{"compound": "GeSiN₂O", "space_group": "Cm, #8", "system": "neutral Ge monovacancy (V_Ge), 30-atom supercell", "method": "PBEsol", "avg. 1NN radial relaxation around the defect (+ outward, − inward) [Å]": -0.081, "maximum host-atom displacement Δr_max [Å]": 0.456}
{"compound": "pentatantalum trisilicide (Ta₅Si₃)", "space_group": "Fmmm, #69", "system": "neutral Ta monovacancy (V_Ta) (11-fold site), 32-atom supercell", "method": "PBE", "avg. 1NN radial relaxation around the defect (+ outward, − inward) [Å]": -0.041, "maximum host-atom displacement Δr_max [Å]": 0.234}
{"compound": "tin carbide (SnC)", "space_group": "P6₃mc, #186", "system": "neutral C monovacancy (V_C) (site 1 of 2), 32-atom supercell", "method": "PBEsol", "avg. 1NN radial relaxation around the defect (+ outward, − inward) [Å]": -0.064, "maximum host-atom displacement Δr_max [Å]": 0.108}
{"compound": "SnGe₇", "space_group": "P-43m, #215", "system": "neutral Ge monovacancy (V_Ge) (next to 4 Ge), 32-atom supercell", "method": "PBE", "avg. 1NN radial relaxation around the defect (+ outward, − inward) [Å]": -0.338, "maximum host-atom displacement Δr_max [Å]": 0.438}
{"compound": "Cu₂InAlO₄", "space_group": "P-3m1, #164", "system": "neutral Cu monovacancy (V_Cu), 32-atom supercell", "method": "PBE", "avg. 1NN radial relaxation around the defect (+ outward, − inward) [Å]": 0.072, "maximum host-atom displacement Δr_max [Å]": 0.092}
{"compound": "Ge₇C", "space_group": "P3m1, #156", "system": "neutral Ge monovacancy (V_Ge) (site 3 of 7), 32-atom supercell", "method": "PBEsol", "avg. 1NN radial relaxation around the defect (+ outward, − inward) [Å]": -0.463, "maximum host-atom displacement Δr_max [Å]": 0.500}
{"compound": "InAl₃Sb₄", "space_group": "Amm2, #38", "system": "neutral antisite Al on the In sublattice (Al_In), 32-atom supercell", "method": "PBEsol", "avg. 1NN radial relaxation around the defect (+ outward, − inward) [Å]": -0.114, "maximum host-atom displacement Δr_max [Å]": 0.118}
{"compound": "Sn₃GeO₈", "space_group": "Immm, #71", "system": "neutral Sn monovacancy (V_Sn) (site 2 of 2), 24-atom supercell", "method": "PBE", "avg. 1NN radial relaxation around the defect (+ outward, − inward) [Å]": 0.065, "maximum host-atom displacement Δr_max [Å]": 0.114}